With r²SCAN+rVV10, we obtain for the etch step (*O)SiF3 + HCl(g) → *OH + SiClF3(g) (HCl breaking the last Si-O back bond; once the site has reacted with 1 HF) on amorphous SiO2 with 4.1 OH per nm² (at a site where one Si atom starts bonded to F at 1.56, F at 1.57, F at 1.57, O at 1.59 Å, 1.45 nm² cell) (remark: this method missed its lab check on barriers; one patch of a glass that a learned potential made; one site of one small amorphous model; the surface is metastable, as it has a lower form) an activation barrier (from the adsorbed state) of 1.28 eV, a transition-state energy (relative to the separated reactants) of 0.93 eV and a reverse barrier (from the adsorbed products) of 0.89 eV.

With HSE06-D3(BJ)//r²SCAN+rVV10 with a ωB97M-V cluster correction, we obtain for the reaction SiH2Cl2(g) → SiHCl2* + H* (dissociative adsorption) at the two atoms of one dimer (bare Si and bare Si) on Si(001)-(2×1) with all other surface sites capped by Br (slab model with a 2.36 nm² lateral cell) (remark: r2SCAN+rVV10 missed its lab check on barriers) an activation barrier (from the adsorbed state) of 0.59 eV, a transition-state energy (relative to the separated reactants) of -0.24 eV, a reverse barrier of 2.05 eV and an overall barrier (largest rise from any state to a later one) of 0.59 eV.

Calculations on the etch step (*Ge)2(*SiF)GeF + F(g) → (*Ge)2GeF2 + *SiF• (F• breaking the Ge-Si dimer bond, from the Ge side) on Si0.5Ge0.5(100)-(2×1), with one F on each dimer atom (periodic surface cell, 1.22 nm² in area) with HSE06-D3(BJ)//r²SCAN+rVV10 (remark: this method missed its lab check on barriers; a barrierless path may exist; its electronic state is in doubt; one random arrangement of the alloy; semilocal DFT tends to lower or remove radicals' barriers) yield an activation barrier (from the start of the path) of 0.22 eV, a transition-state energy (relative to the separated reactants) of -2.45 eV and a reverse barrier of 0.58 eV.

With HSE06-D3(BJ)//r²SCAN+rVV10, we obtain for the reaction C4H9S* + H* → BuSH at a full inhibitor layer of butanethiol (bound by BuSH + OH* → C4H9S* + H2O; 3.3 per nm²) on amorphous HfO2 with 6.7 OH per nm² (1.19 nm² cell) (remark: r2SCAN+rVV10 missed its lab check on layers' densities and losses; one patch of a glass that a learned potential made) an activation barrier of 1.06 eV, a reaction energy (to the adsorbed products) of 1.05 eV, a reaction energy (to the separated products) of 2.60 eV and a desorption energy of the gaseous product of 1.55 eV.

With HSE06-D3(BJ)//r²SCAN+rVV10, we obtain for the ligand transfer F* + SiCl4 → Cl* + SiFCl3, which hands Cl to a top Al atom (originally bonded to 3 O and 3 F) on fluorine-passivated α-Al2O3(0001) with 15.3 fluorine atoms per nm² (periodic surface cell, 1.37 nm² in area) (remark: r2SCAN+rVV10 missed its lab check on barriers; a higher saddle may lie on the way; a surface atom is also pulled from its site) an activation barrier (from the adsorbed state) of 3.25 eV, a transition-state energy (relative to the separated reactants) of 2.80 eV, a reverse barrier (from the adsorbed products) of 1.04 eV and an overall barrier (largest rise from any state to a later one, desorption included) of 3.25 eV.

With HSE06-D3(BJ)//r²SCAN+rVV10, we obtain for the etch step COF2(g) → COF (on 1 O and 1 Zn) + F (on 2 Zn) (COF2 breaking its C-F bond) on wurtzite-phase ZnO (10-10) surface without adsorbates (simulation box with 1.34 nm² in-plane area) (remark: not checked against measurements; the path starts from an adduct; the saddle covers only a later part of the step) an activation barrier (from the adsorbed state) of 0.26 eV and a transition-state energy (relative to the separated reactants) of -1.14 eV.

With RPBE//r²SCAN+rVV10, we obtain for the etch step (*N)2(*NH)SiCl + HF(g) → (*N)2SiClF···*NH2 (HF adding across the Si-N back bond (to *NH)) on β-phase Si3N4 (0001) surface functionalized with NH2 at 6.0 groups/nm² and NH at 6.0 groups/nm² (simulation box with 1.50 nm² in-plane area) (remark: r2SCAN+rVV10 missed its lab check on barriers) an activation barrier (from the adsorbed state) of 1.82 eV, a transition-state energy (relative to the separated reactants) of 1.40 eV and a reverse barrier of 0.61 eV.

With r²SCAN+rVV10, we obtain for the reaction BCl3 → BCl2* + Cl* (dissociative adsorption) on clean Ir(111) (slab model with a 1.02 nm² lateral cell) (remark: this method missed its lab check on barriers) an activation barrier (from the adsorbed state) of 0.08 eV, a transition-state energy (relative to the separated reactants) of -1.29 eV, a reverse barrier of 0.42 eV and an overall barrier (largest rise from any state to a later one) of 0.08 eV.